Relaxed structures from a DFT study of C substituting for Si at the coincidence interface of B20 CoSi(001) with Ta-terminated WC-type TaN(0001)

They can include metastable forms and reference structures, such as a clean host or a free molecule. Learned potentials proposed many of the starting structures, and made any amorphous part.

A periodic cell (CCo80N63Si79Ta84), relaxed in r2SCAN with the first 74 atoms held:
307
Lattice="8.7644 0 0 -4.3822 17.5288 0 -0.3116 -1.0505 22.454" pbc="T T T"
Co 3.882 3.992 0.503
Co -0.502 4.121 0.508
Co 3.947 8.681 0.545
Co -0.561 8.758 0.528
Si 7.466 1.862 0.631
Si 3.067 6.29 0.577
Si -1.336 6.476 0.585
Si 2.982 1.716 0.663
Si 3.086 10.933 0.671
Si -1.466 11.014 0.71
Co -0.606 13.179 0.732
Co -0.593 17.106 0.742
Co 4.016 17.264 0.721
Co 4.055 13.082 0.756
Si 3.081 15.164 0.82
Si 1.692 13.062 0.906
Si -1.637 15.138 0.925
Si 1.684 17.248 0.906
Si 1.688 8.6 0.998
Si 1.69 4.043 1.128
Si 6.053 4.155 1.085
Co 0.833 6.434 1.306
Co 5.19 6.435 1.349
Si 6.054 8.641 1.275
Co 0.816 10.894 1.315
Co 5.2 1.917 1.366
Co 0.803 1.946 1.489
Co 0.853 15.151 1.524
Si -2.711 17.23 1.525
Co 5.17 10.843 1.577
Si -2.705 12.961 1.594
Co -3.662 15.147 1.78
N -0.018 4.941 19.437
N -0.019 -0.039 19.543
N 2.909 -0.026 19.532
N 5.828 0.007 19.532
N 7.292 2.448 19.5
N 1.429 2.474 19.473
N 4.379 2.505 19.486
N 2.913 4.954 19.464
N 5.825 4.983 19.461
N -1.473 7.415 19.494
N 1.437 7.44 19.463
N 4.38 7.473 19.518
N 0.001 9.927 19.483
N 2.921 9.933 19.542
N -2.922 9.959 19.544
N -1.463 12.439 19.6
N 1.44 12.474 19.552
N 4.381 12.469 19.633
N -2.93 14.991 19.624
N 0.008 15.025 19.561
N 2.909 14.967 19.618
Ta -1.467 4.138 20.834
Ta 2.89 1.722 20.862
Ta 2.886 6.648 20.875
Ta -1.422 9.074 20.869
Ta 4.372 -0.806 21.004
Ta 7.263 -0.847 20.96
Ta 0.023 1.628 21.005
Ta 5.803 1.726 21.044
Ta 1.437 4.118 21.017
Ta 4.364 4.226 20.956
Ta 0.008 6.552 20.969
Ta 5.821 6.644 21.05
Ta 1.441 9.048 21.025
Ta 4.381 9.159 21.033
Ta 0.008 11.543 21.02
Ta 2.894 11.606 20.99
Ta -1.439 14.159 20.99
Ta 1.46 -0.855 21.132
Ta 1.414 14.095 21.057
Ta -2.907 11.592 21.153
Ta 4.412 14.145 21.185
Co -1.419 5.434 2.622
Co 7.319 0.992 2.737
Si 3.866 3.237 2.739
Si -0.551 3.272 2.739
Co 2.974 5.398 2.652
Si -0.509 7.721 2.717
Si 3.84 7.699 2.725
Co 2.931 9.837 2.709
Co 3.001 1.013 2.828
Co -1.401 9.887 2.752
Si -0.483 12.099 2.875
Si 3.808 12.076 2.916
Co 2.923 14.16 2.886
Co -1.404 14.208 2.987
Si -0.503 16.391 2.95
Si 3.78 16.435 2.97
Si 0.827 5.478 3.47
Si 5.217 5.475 3.485
Si 0.823 9.889 3.539
Si 0.805 1.079 3.644
Si 5.218 1.055 3.593
Co 1.714 3.219 3.609
Co 6.089 3.212 3.586
Co 1.705 7.636 3.596
Co 6.1 7.64 3.585
Si 5.209 9.872 3.631
Si 0.828 14.221 3.716
Co -2.671 12.002 3.793
Co 1.69 11.995 3.789
Si -3.578 14.231 3.828
Co -2.678 16.37 3.834
Co 1.69 16.352 3.811
Co -0.506 4.165 4.847
Co 3.896 4.161 4.853
Si -1.368 6.305 4.895
Si 3.008 6.298 4.888
Co 3.881 8.542 4.9
Co -0.503 8.554 4.892
Co 8.246 -0.217 5.047
Si 3 1.921 4.997
Si 7.37 1.916 4.985
Co 3.886 -0.216 5.051
Si -1.359 10.679 5.061
Si 3 10.664 5.053
Co -0.498 12.912 5.091
Co 3.866 12.9 5.087
Si 2.988 15.049 5.155
Si -1.376 15.063 5.171
Si 1.62 4.12 5.707
Si 6.023 4.103 5.716
Co 0.74 1.975 5.844
Co 5.147 1.972 5.849
Co 0.748 6.348 5.763
Co 5.152 6.36 5.761
Si 1.627 8.487 5.761
Si 6.036 8.487 5.781
Si 1.605 -0.262 5.912
Co 0.753 10.71 5.928
Co 5.137 10.721 5.936
Si 1.631 12.846 5.948
Si 1.622 17.245 5.907
Si -2.748 12.855 5.959
Co -3.642 15.117 6.029
Co 0.755 15.102 6.014
Co -1.444 5.413 7.024
Co 2.949 5.424 7.021
Si 3.806 3.299 7.122
Si 3.835 7.665 7.118
Co 2.907 1.077 7.163
Co 7.305 1.061 7.155
Si -0.581 3.288 7.186
Si -0.577 7.623 7.186
Co -1.437 9.769 7.182
Co 2.925 9.768 7.172
Si -0.564 12.016 7.337
Co -1.461 14.184 7.303
Co 2.927 14.173 7.29
Si -0.575 16.451 7.312
Si 3.814 12.012 7.352
Si 3.799 16.455 7.365
Co 1.653 3.297 7.917
Si 0.76 5.414 7.9
Si 5.212 5.472 7.868
Si 5.17 1.132 8.007
Si 0.732 1.186 8.046
Co 6.066 3.229 7.999
Co 1.627 7.561 7.969
Co 6.091 7.568 8.034
Si 0.777 9.779 8.044
Si 5.204 9.818 8.046
Si 0.8 14.235 8.144
Co 1.669 11.923 8.173
Co -2.693 11.964 8.201
Si -3.612 14.267 8.159
Co 1.682 16.397 8.182
Co -2.728 16.457 8.162
Co 3.874 4.257 9.227
Si 3.014 6.305 9.206
Co -0.592 4.19 9.339
Co 3.847 8.485 9.297
Co 3.812 -0.078 9.377
Si 2.903 2.135 9.42
Co -0.538 8.453 9.423
Co 8.173 -0.095 9.518
Co 3.825 12.945 9.521
Co -0.536 12.958 9.493
Si -1.411 15.201 9.623
Si 2.971 10.567 9.675
Si -1.388 10.691 9.74
Si 2.955 15.108 9.839
Si 7.314 2.076 9.899
Si -1.364 6.281 9.898
Si 5.984 4.25 10.013
Co 4.988 2.139 10.13
Co 5.067 6.345 10.067
Si 1.658 8.229 10.129
Si 5.929 -0.065 10.205
Si 1.634 0.091 10.171
Co 0.804 2.263 10.151
Co 0.996 5.946 10.163
Si 5.97 8.413 10.158
Si -2.775 12.989 10.248
Co 0.782 10.49 10.306
Co 5.165 10.646 10.29
Si 1.593 12.791 10.251
Co 0.703 15.191 10.317
Co -3.57 15.288 10.335
C 2.744 5.056 10.689
Ta 2.918 1.57 12.147
Ta 1.478 4.107 12.125
Ta 4.355 4.174 12.088
Ta 2.943 6.705 12.147
Ta 7.373 4.058 12.185
Ta 0.018 6.725 12.241
Ta -1.415 9.263 12.214
Ta -1.452 14.171 12.245
Ta -0.011 1.517 12.26
Ta 5.859 1.596 12.322
Ta 5.912 6.663 12.292
Ta 4.367 9.173 12.259
Ta 2.938 11.654 12.255
Ta 0.009 11.76 12.32
Ta 4.36 14.08 12.336
Ta 2.929 16.571 12.269
Ta -0.003 16.673 12.294
Ta 1.489 9.259 12.396
Ta -2.926 11.669 12.444
Ta 1.487 14.176 12.419
Ta -2.952 16.586 12.44
N 2.926 4.979 13.619
N 1.458 2.426 13.666
N 7.324 2.45 13.731
N 4.38 2.458 13.662
N 0.019 4.992 13.656
N 5.855 4.956 13.652
N -1.436 7.522 13.72
N 1.472 7.499 13.725
N 4.407 7.486 13.715
N -0.003 -0.097 13.816
N 2.914 -0.058 13.772
N 5.84 -0.077 13.77
N -0.002 10.03 13.777
N 2.952 10.004 13.79
N 5.853 9.974 13.771
N -1.455 12.509 13.821
N 1.461 12.479 13.815
N -2.923 14.933 13.817
N -0.007 14.992 13.786
N 2.939 14.961 13.837
N 4.394 12.465 13.852
Ta 2.92 1.63 15.13
Ta 1.463 4.128 15.09
Ta 4.384 4.131 15.089
Ta 7.311 4.131 15.113
Ta 0.009 6.641 15.134
Ta 2.93 6.639 15.115
Ta 5.852 6.636 15.144
Ta 0.001 1.621 15.168
Ta 5.841 1.625 15.17
Ta -1.453 9.148 15.178
Ta 1.469 9.146 15.206
Ta 4.392 9.139 15.19
Ta 2.927 11.649 15.234
Ta 0.002 11.656 15.233
Ta -1.458 14.15 15.238
Ta -2.92 16.64 15.247
Ta 2.919 16.645 15.222
Ta -0.004 16.653 15.209
Ta -2.915 11.646 15.264
Ta 1.461 14.147 15.259
Ta 4.384 14.139 15.267
N 2.917 -0.04 16.648
N 1.458 2.466 16.585
N 4.378 2.469 16.586
N 7.301 2.458 16.601
N 0.005 4.96 16.566
N 2.919 4.961 16.555
N 5.838 4.965 16.569
N -1.461 7.463 16.6
N 1.463 7.462 16.599
N 4.384 7.465 16.603
N 0.002 9.972 16.645
N -0.005 -0.048 16.664
N 5.838 -0.039 16.651
N 2.929 9.973 16.657
N 5.842 9.969 16.66
N -1.462 12.481 16.699
N 1.463 12.477 16.69
N 4.383 12.477 16.713
N -2.925 14.975 16.71
N -0.005 14.986 16.687
N 2.924 14.977 16.704
Ta 2.913 1.636 18.039
Ta -1.471 4.129 18.011
Ta 1.453 4.131 18.027
Ta 4.375 4.139 18.022
Ta -0.005 6.621 18.035
Ta 2.918 6.626 18.025
Ta -0.011 1.626 18.069
Ta 5.833 1.637 18.073
Ta 5.835 6.63 18.056
Ta -1.466 9.124 18.063
Ta 1.461 9.128 18.085
Ta 4.382 9.133 18.099
Ta -0.002 11.636 18.12
Ta 2.922 11.636 18.131
Ta -1.463 14.147 18.149
Ta 1.456 14.149 18.146
Ta -2.93 16.654 18.144
Ta -0.007 16.667 18.109
Ta 2.913 16.654 18.116
Ta -2.925 11.639 18.164
Ta 4.379 14.144 18.188

A periodic cell (CCo80N63Si79Ta84), relaxed in r2SCAN with the first 74 atoms held:
307
Lattice="8.7644 0 0 -4.3822 17.5288 0 -0.3116 -1.0505 22.454" pbc="T T T"
Co 3.882 3.992 0.503
Co -0.502 4.121 0.508
Co 3.947 8.681 0.545
Co -0.561 8.758 0.528
Si 7.466 1.862 0.631
Si 3.067 6.29 0.577
Si -1.336 6.476 0.585
Si 2.982 1.716 0.663
Si 3.086 10.933 0.671
Si -1.466 11.014 0.71
Co -0.606 13.179 0.732
Co -0.593 17.106 0.742
Co 4.016 17.264 0.721
Co 4.055 13.082 0.756
Si 3.081 15.164 0.82
Si 1.692 13.062 0.906
Si -1.637 15.138 0.925
Si 1.684 17.248 0.906
Si 1.688 8.6 0.998
Si 1.69 4.043 1.128
Si 6.053 4.155 1.085
Co 0.833 6.434 1.306
Co 5.19 6.435 1.349
Si 6.054 8.641 1.275
Co 0.816 10.894 1.315
Co 5.2 1.917 1.366
Co 0.803 1.946 1.489
Co 0.853 15.151 1.524
Si -2.711 17.23 1.525
Co 5.17 10.843 1.577
Si -2.705 12.961 1.594
Co -3.662 15.147 1.78
N -0.018 4.941 19.437
N -0.019 -0.039 19.543
N 2.909 -0.026 19.532
N 5.828 0.007 19.532
N 7.292 2.448 19.5
N 1.429 2.474 19.473
N 4.379 2.505 19.486
N 2.913 4.954 19.464
N 5.825 4.983 19.461
N -1.473 7.415 19.494
N 1.437 7.44 19.463
N 4.38 7.473 19.518
N 0.001 9.927 19.483
N 2.921 9.933 19.542
N -2.922 9.959 19.544
N -1.463 12.439 19.6
N 1.44 12.474 19.552
N 4.381 12.469 19.633
N -2.93 14.991 19.624
N 0.008 15.025 19.561
N 2.909 14.967 19.618
Ta -1.467 4.138 20.834
Ta 2.89 1.722 20.862
Ta 2.886 6.648 20.875
Ta -1.422 9.074 20.869
Ta 4.372 -0.806 21.004
Ta 7.263 -0.847 20.96
Ta 0.023 1.628 21.005
Ta 5.803 1.726 21.044
Ta 1.437 4.118 21.017
Ta 4.364 4.226 20.956
Ta 0.008 6.552 20.969
Ta 5.821 6.644 21.05
Ta 1.441 9.048 21.025
Ta 4.381 9.159 21.033
Ta 0.008 11.543 21.02
Ta 2.894 11.606 20.99
Ta -1.439 14.159 20.99
Ta 1.46 -0.855 21.132
Ta 1.414 14.095 21.057
Ta -2.907 11.592 21.153
Ta 4.412 14.145 21.185
Co -1.41 5.439 2.62
Co 2.984 5.401 2.65
Co 7.329 0.994 2.732
Si 3.878 3.241 2.733
Si -0.543 3.278 2.735
Si -0.498 7.726 2.717
Si 3.853 7.704 2.727
Co 2.945 9.838 2.708
Co -1.39 9.888 2.749
Co 3.013 1.013 2.822
Si -0.47 12.101 2.87
Si 3.821 12.08 2.913
Co 2.934 14.162 2.884
Si -0.49 16.392 2.944
Co -1.39 14.209 2.981
Si 3.79 16.439 2.965
Si 0.839 5.487 3.463
Si 5.23 5.484 3.481
Si 0.837 9.893 3.536
Si 0.82 1.078 3.634
Si 5.232 1.059 3.584
Co 1.728 3.222 3.599
Co 6.1 3.22 3.582
Co 1.719 7.646 3.588
Co 6.113 7.645 3.586
Si 5.224 9.874 3.63
Si 0.844 14.223 3.71
Co -2.654 12.005 3.787
Co 1.706 11.999 3.784
Si -3.56 14.233 3.822
Co -2.662 16.369 3.825
Co 1.705 16.353 3.806
Co -0.499 4.18 4.838
Co 3.923 4.166 4.843
Si -1.353 6.32 4.9
Si 3.034 6.31 4.881
Co 3.912 8.537 4.906
Co -0.481 8.56 4.894
Co 3.916 -0.218 5.037
Co 8.267 -0.217 5.039
Si 3.024 1.923 4.982
Si 7.387 1.919 4.966
Si 3.029 10.668 5.037
Si -1.333 10.683 5.053
Co -0.473 12.913 5.083
Co 3.891 12.906 5.08
Si 3.014 15.055 5.147
Si -1.349 15.064 5.16
Si 1.636 4.134 5.672
Si 6.045 4.122 5.717
Co 0.774 6.371 5.745
Co 0.75 1.968 5.817
Co 5.18 1.973 5.832
Co 5.176 6.371 5.762
Si 1.659 8.496 5.76
Si 6.054 8.493 5.793
Si 1.632 -0.266 5.896
Co 0.781 10.721 5.921
Co 5.166 10.732 5.918
Si -2.718 12.864 5.949
Si 1.661 12.855 5.939
Si 1.652 17.249 5.901
Co -3.614 15.119 6.02
Co 0.787 15.102 6.001
Co -1.429 5.442 7.042
Co 2.944 5.423 6.985
Co 2.966 1.058 7.128
Co 7.344 1.07 7.139
Si -0.576 3.312 7.14
Si 3.865 3.314 7.085
Co 2.958 9.786 7.139
Si 3.828 7.612 7.181
Si -0.534 7.654 7.199
Co -1.394 9.779 7.179
Si -0.524 12.025 7.332
Si 3.85 12.028 7.338
Co -1.422 14.188 7.293
Co 2.965 14.183 7.282
Si -0.531 16.441 7.29
Si 3.837 16.459 7.366
Co 1.687 3.235 7.814
Si 0.8 5.516 7.875
Si 5.179 5.505 7.882
Si 0.766 1.134 8.006
Si 5.228 1.145 7.999
Co 6.094 3.258 8.009
Co 1.683 7.603 7.959
Si 0.823 9.793 8.042
Si 5.262 9.852 8.013
Co 6.122 7.553 8.066
Si 0.841 14.243 8.138
Co -2.69 16.447 8.146
Co 1.705 11.947 8.158
Co -2.652 11.979 8.191
Si -3.574 14.266 8.151
Co 1.734 16.404 8.184
Co 3.91 4.223 9.196
Co 3.945 8.594 9.215
Co 3.889 -0.114 9.344
Si 2.994 2.018 9.309
Co -0.58 4.267 9.319
Co -0.466 8.474 9.465
Co -0.494 12.959 9.489
Co 3.867 12.956 9.517
Co 8.239 -0.061 9.556
Si 3.033 10.622 9.643
Si -1.369 15.183 9.608
Si 1.702 4.16 9.721
Si -1.336 10.688 9.73
Si -1.357 6.351 9.848
Si 2.997 15.12 9.841
Si 7.351 2.127 9.939
Si 5.983 4.305 10.04
Co 0.869 2.208 10.125
Co 5.025 2.158 10.132
Co 1.053 6.23 10.136
Co 4.858 6.378 10.092
Si 1.898 8.318 10.063
Si 5.977 -0.054 10.207
Si 1.73 0.038 10.169
Si 5.973 8.414 10.155
Si 1.634 12.801 10.247
Si -2.731 12.981 10.25
Co 0.848 10.512 10.295
Co 5.219 10.674 10.291
Co 0.744 15.196 10.313
Co -3.529 15.274 10.33
C 2.901 5.19 10.685
Ta 2.908 1.579 12.149
Ta 4.352 4.155 12.124
Ta 1.451 4.146 12.227
Ta 7.34 4.057 12.226
Ta 2.9 6.675 12.202
Ta 4.326 9.146 12.218
Ta -1.444 9.255 12.216
Ta -1.454 14.172 12.249
Ta -0.014 1.523 12.279
Ta 5.855 1.592 12.33
Ta 5.873 6.641 12.263
Ta -0.026 6.677 12.26
Ta 2.925 11.646 12.257
Ta 0.002 11.754 12.308
Ta 4.357 14.08 12.331
Ta 2.927 16.571 12.28
Ta -0.008 16.677 12.282
Ta 1.446 9.231 12.377
Ta -2.938 11.663 12.442
Ta 1.483 14.176 12.419
Ta -2.965 16.59 12.441
N 1.45 2.432 13.683
N 7.313 2.443 13.75
N 4.372 2.457 13.671
N -0.007 4.989 13.702
N 2.919 4.98 13.664
N 5.838 4.953 13.671
N -1.474 7.51 13.714
N 1.438 7.487 13.734
N 4.39 7.484 13.714
N -0.011 -0.091 13.823
N 2.907 -0.054 13.766
N 5.832 -0.081 13.772
N -0.022 10.024 13.771
N 2.925 9.989 13.77
N 5.831 9.967 13.759
N -1.463 12.507 13.816
N 1.45 12.472 13.81
N 4.383 12.462 13.85
N -2.929 14.933 13.815
N -0.013 14.992 13.785
N 2.933 14.958 13.838
Ta 2.914 1.627 15.137
Ta 1.452 4.126 15.124
Ta 4.374 4.128 15.108
Ta 7.296 4.127 15.134
Ta -0.011 6.643 15.148
Ta 2.916 6.64 15.133
Ta 5.835 6.637 15.144
Ta -0.007 1.617 15.181
Ta 5.833 1.619 15.179
Ta -1.471 9.146 15.174
Ta 1.451 9.144 15.2
Ta 4.376 9.137 15.18
Ta 2.916 11.643 15.228
Ta -0.01 11.653 15.228
Ta -1.465 14.147 15.236
Ta -2.927 16.638 15.249
Ta 2.913 16.641 15.225
Ta -0.01 16.65 15.208
Ta -2.926 11.644 15.261
Ta 1.454 14.143 15.258
Ta 4.377 14.136 15.266
N 2.913 -0.043 16.649
N 1.452 2.462 16.597
N 4.371 2.466 16.594
N 7.294 2.454 16.61
N -0.005 4.96 16.581
N 2.912 4.961 16.572
N 5.829 4.965 16.578
N -1.474 7.463 16.602
N 1.452 7.465 16.604
N 4.375 7.468 16.605
N -0.008 9.972 16.642
N -0.009 -0.051 16.668
N 5.833 -0.044 16.654
N 2.919 9.971 16.652
N 5.831 9.967 16.656
N -1.469 12.479 16.696
N 1.456 12.474 16.686
N 4.376 12.474 16.711
N -2.929 14.973 16.709
N -0.01 14.983 16.686
N 2.919 14.974 16.703
Ta 2.91 1.633 18.043
Ta -1.476 4.128 18.018
Ta 1.449 4.131 18.038
Ta 4.371 4.138 18.03
Ta -0.011 6.622 18.041
Ta 2.913 6.628 18.031
Ta -0.014 1.624 18.075
Ta 5.829 1.634 18.078
Ta 5.829 6.632 18.058
Ta -1.471 9.125 18.062
Ta 1.456 9.129 18.084
Ta 4.377 9.134 18.097
Ta -0.006 11.635 18.118
Ta 2.917 11.635 18.129
Ta -1.466 14.145 18.148
Ta 1.453 14.147 18.145
Ta -2.933 16.652 18.145
Ta -0.01 16.664 18.109
Ta 2.91 16.652 18.118
Ta -2.929 11.638 18.162
Ta 4.376 14.142 18.187

A periodic cell (CCo80N63Si79Ta84), relaxed in r2SCAN with the first 74 atoms held:
307
Lattice="8.7644 0 0 -4.3822 17.5288 0 -0.3116 -1.0505 22.454" pbc="T T T"
Co 3.882 3.992 0.503
Co -0.502 4.121 0.508
Co 3.947 8.681 0.545
Co -0.561 8.758 0.528
Si 7.466 1.862 0.631
Si 3.067 6.29 0.577
Si -1.336 6.476 0.585
Si 2.982 1.716 0.663
Si 3.086 10.933 0.671
Si -1.466 11.014 0.71
Co -0.606 13.179 0.732
Co -0.593 17.106 0.742
Co 4.016 17.264 0.721
Co 4.055 13.082 0.756
Si 3.081 15.164 0.82
Si 1.692 13.062 0.906
Si -1.637 15.138 0.925
Si 1.684 17.248 0.906
Si 1.688 8.6 0.998
Si 1.69 4.043 1.128
Si 6.053 4.155 1.085
Co 0.833 6.434 1.306
Co 5.19 6.435 1.349
Si 6.054 8.641 1.275
Co 0.816 10.894 1.315
Co 5.2 1.917 1.366
Co 0.803 1.946 1.489
Co 0.853 15.151 1.524
Si -2.711 17.23 1.525
Co 5.17 10.843 1.577
Si -2.705 12.961 1.594
Co -3.662 15.147 1.78
N -0.018 4.941 19.437
N -0.019 -0.039 19.543
N 2.909 -0.026 19.532
N 5.828 0.007 19.532
N 7.292 2.448 19.5
N 1.429 2.474 19.473
N 4.379 2.505 19.486
N 2.913 4.954 19.464
N 5.825 4.983 19.461
N -1.473 7.415 19.494
N 1.437 7.44 19.463
N 4.38 7.473 19.518
N 0.001 9.927 19.483
N 2.921 9.933 19.542
N -2.922 9.959 19.544
N -1.463 12.439 19.6
N 1.44 12.474 19.552
N 4.381 12.469 19.633
N -2.93 14.991 19.624
N 0.008 15.025 19.561
N 2.909 14.967 19.618
Ta -1.467 4.138 20.834
Ta 2.89 1.722 20.862
Ta 2.886 6.648 20.875
Ta -1.422 9.074 20.869
Ta 4.372 -0.806 21.004
Ta 7.263 -0.847 20.96
Ta 0.023 1.628 21.005
Ta 5.803 1.726 21.044
Ta 1.437 4.118 21.017
Ta 4.364 4.226 20.956
Ta 0.008 6.552 20.969
Ta 5.821 6.644 21.05
Ta 1.441 9.048 21.025
Ta 4.381 9.159 21.033
Ta 0.008 11.543 21.02
Ta 2.894 11.606 20.99
Ta -1.439 14.159 20.99
Ta 1.46 -0.855 21.132
Ta 1.414 14.095 21.057
Ta -2.907 11.592 21.153
Ta 4.412 14.145 21.185
Co -1.4 5.438 2.619
Co 2.992 5.4 2.647
Co 7.337 0.99 2.73
Si 3.885 3.239 2.729
Si -0.533 3.277 2.732
Si -0.49 7.728 2.718
Si 3.86 7.706 2.728
Co 2.946 9.837 2.711
Co 3.021 1.007 2.818
Co -1.386 9.886 2.751
Si -0.466 12.095 2.876
Si 3.822 12.072 2.921
Co 2.938 14.154 2.885
Si -0.486 16.385 2.944
Co -1.385 14.202 2.982
Si 3.794 16.433 2.966
Si 0.849 5.485 3.462
Si 5.242 5.483 3.477
Si 0.842 9.891 3.544
Si 5.242 1.048 3.578
Si 0.828 1.072 3.632
Co 1.739 3.217 3.595
Co 6.112 3.212 3.576
Co 1.726 7.646 3.596
Co 6.123 7.647 3.588
Si 5.231 9.874 3.636
Si 0.848 14.211 3.713
Co -2.648 11.996 3.795
Co 1.71 11.986 3.8
Si -3.557 14.224 3.824
Co 1.712 16.34 3.805
Co -2.656 16.359 3.826
Co -0.475 4.168 4.836
Co 3.937 4.16 4.833
Si -1.331 6.319 4.891
Si 3.048 6.308 4.87
Co 3.919 8.543 4.908
Co -0.469 8.563 4.9
Co 3.926 -0.23 5.037
Co 8.282 -0.23 5.038
Si 3.038 1.909 4.969
Si 7.41 1.909 4.96
Si -1.326 10.677 5.075
Si 3.028 10.661 5.067
Co -0.464 12.9 5.094
Co 3.898 12.893 5.09
Si 3.022 15.04 5.151
Si -1.344 15.051 5.161
Si 1.658 4.118 5.678
Si 6.068 4.108 5.7
Co 0.784 6.357 5.742
Co 0.779 1.962 5.816
Co 5.202 1.953 5.816
Co 5.195 6.375 5.752
Si 1.667 8.489 5.773
Si 6.081 8.494 5.8
Co 5.168 10.715 5.942
Si 1.666 17.231 5.896
Si -2.742 17.251 5.898
Co 0.788 10.7 5.963
Si -2.716 12.848 5.958
Si 1.667 12.836 5.957
Co -3.606 15.106 6.026
Co 0.796 15.089 6.002
Si 3.875 3.285 7.034
Co -1.384 5.419 7.012
Co 2.987 5.424 6.97
Co 2.97 1.053 7.12
Co 7.368 1.052 7.125
Si -0.534 3.284 7.139
Si 3.871 7.662 7.147
Si -0.488 7.652 7.229
Co -1.37 9.765 7.215
Co 2.957 9.764 7.189
Co -1.422 14.177 7.294
Co 2.971 14.168 7.292
Si -0.527 16.431 7.284
Si -0.513 12.008 7.353
Si 3.85 12.002 7.367
Si 3.852 16.45 7.369
Si 5.276 5.496 7.841
Co 1.712 3.253 7.869
Si 0.824 5.444 7.855
Si 0.782 1.15 8.021
Si 5.247 1.127 7.981
Co 6.143 3.213 7.971
Co 1.69 7.596 7.954
Si 5.264 9.812 8.048
Co 6.192 7.547 8.073
Si 0.843 9.76 8.145
Si 0.846 14.248 8.14
Co -2.683 16.443 8.149
Co 1.718 11.943 8.186
Co -2.658 11.966 8.191
Si -3.571 14.254 8.161
Co 1.745 16.398 8.179
Co 3.971 4.205 9.056
Si 3.01 6.329 9.228
Co 3.901 -0.119 9.329
Si 3.018 2.012 9.293
Co -0.533 4.189 9.289
Co 3.96 8.536 9.276
Co 3.864 12.936 9.533
Co -0.499 12.986 9.474
Co 8.256 -0.072 9.559
Si -1.365 15.187 9.616
Co -0.286 8.373 9.694
Si -1.344 10.665 9.684
Si -1.393 6.251 9.8
Si 2.961 10.46 9.798
Si 3.007 15.115 9.836
Si 7.382 2.1 9.914
Si 1.961 4.196 9.911
Si 5.987 4.239 10.017
Co 0.912 6.132 10.037
Co 5.036 2.146 10.114
Co 0.915 2.235 10.143
Co 5.014 6.328 10.098
Si 5.987 -0.053 10.204
Si 1.748 0.045 10.168
Si 6.028 8.398 10.171
Si -2.725 12.971 10.248
Co 5.231 10.638 10.295
Co 0.763 10.7 10.287
Si 1.637 12.847 10.253
Co 0.756 15.208 10.316
Co -3.525 15.277 10.33
C 1.169 7.717 10.857
Ta 4.336 4.155 12.107
Ta 2.852 6.649 12.09
Ta 2.896 1.602 12.155
Ta 7.313 4.062 12.232
Ta 1.47 9.208 12.234
Ta 4.336 9.161 12.235
Ta -1.452 9.28 12.235
Ta -0.024 1.53 12.275
Ta 5.845 1.599 12.325
Ta 1.384 4.156 12.299
Ta -0.077 6.67 12.31
Ta 5.852 6.661 12.296
Ta 2.93 11.668 12.261
Ta -0.006 11.773 12.317
Ta 4.359 14.097 12.332
Ta -1.459 14.185 12.25
Ta 2.927 16.581 12.28
Ta -0.016 16.691 12.279
Ta -2.937 11.678 12.446
Ta 1.483 14.193 12.431
Ta -2.97 16.604 12.44
N 1.439 2.432 13.694
N 4.358 2.462 13.67
N -0.038 4.994 13.746
N 2.895 4.983 13.652
N 5.822 4.956 13.667
N -1.486 7.525 13.744
N 1.438 7.494 13.707
N 4.371 7.479 13.699
N -0.006 10.026 13.746
N 2.929 9.988 13.743
N -0.016 -0.082 13.826
N 5.826 -0.072 13.77
N 2.903 -0.045 13.767
N 7.3 2.454 13.752
N 5.829 9.981 13.764
N -1.471 12.518 13.824
N 1.451 12.484 13.809
N 4.378 12.472 13.85
N -2.931 14.943 13.815
N -0.019 15.002 13.787
N 2.932 14.968 13.843
Ta 2.906 1.63 15.142
Ta 1.442 4.133 15.138
Ta 4.36 4.135 15.101
Ta 7.284 4.133 15.143
Ta 2.904 6.644 15.111
Ta -0.015 1.622 15.184
Ta 5.824 1.625 15.178
Ta 5.822 6.642 15.152
Ta -0.02 6.653 15.163
Ta 4.37 9.141 15.174
Ta -1.47 9.155 15.174
Ta 1.452 9.151 15.165
Ta 2.913 11.646 15.221
Ta -0.007 11.656 15.224
Ta -1.467 14.153 15.238
Ta -2.931 16.644 15.25
Ta 2.909 16.647 15.227
Ta -0.014 16.656 15.208
Ta -2.928 11.65 15.262
Ta 1.452 14.149 15.261
Ta 4.374 14.142 15.267
N 1.446 2.464 16.603
N 4.365 2.47 16.593
N 7.287 2.457 16.613
N -0.014 4.965 16.59
N 2.906 4.968 16.57
N 5.819 4.968 16.581
N -1.48 7.47 16.609
N 1.451 7.473 16.594
N 4.366 7.472 16.602
N -0.005 9.974 16.635
N 2.914 9.972 16.643
N -0.013 -0.048 16.669
N 2.909 -0.04 16.651
N 5.829 -0.04 16.654
N 5.829 9.972 16.655
N -1.469 12.482 16.696
N 1.456 12.476 16.686
N 4.373 12.477 16.71
N -2.932 14.976 16.711
N -0.012 14.987 16.687
N 2.917 14.978 16.705
Ta 2.907 1.635 18.045
Ta -1.48 4.13 18.021
Ta 1.447 4.133 18.042
Ta 4.367 4.14 18.029
Ta -0.013 6.626 18.043
Ta 2.909 6.631 18.025
Ta -0.017 1.626 18.076
Ta 5.827 1.636 18.078
Ta 5.825 6.635 18.059
Ta -1.472 9.128 18.062
Ta 1.455 9.131 18.075
Ta 4.374 9.136 18.093
Ta -0.006 11.636 18.116
Ta 2.916 11.636 18.126
Ta -1.467 14.147 18.148
Ta 1.452 14.148 18.146
Ta -2.934 16.653 18.145
Ta -0.011 16.666 18.11
Ta 2.909 16.653 18.118
Ta -2.93 11.639 18.162
Ta 4.375 14.143 18.187
